α-cristobalite SiO2(101) with 4.9 single silanols per nm², reaction O-SnMe3* + H2O → O-SnMe2(OH)* + CH4 (co-reactant's ligand exchange; following O-H* + SnMe4 → O-SnMe3* + CH4; the grafted Sn is bonded to one O of the surface), 1.63 nm² cell | HSE06-D3(BJ)//r2SCAN+rVV10 with a CCSD(T) cluster correction (remark: not checked against measurements) | reactant adsorption energy (negative if bound): -0.71 eV | ΔE_rxn (separated reactants → separated products): -0.82 eV | relative energy of the adsorbed product state before desorption (separated reactants = 0): -0.93 eV | ΔE for desorption of the volatile product: 0.11 eV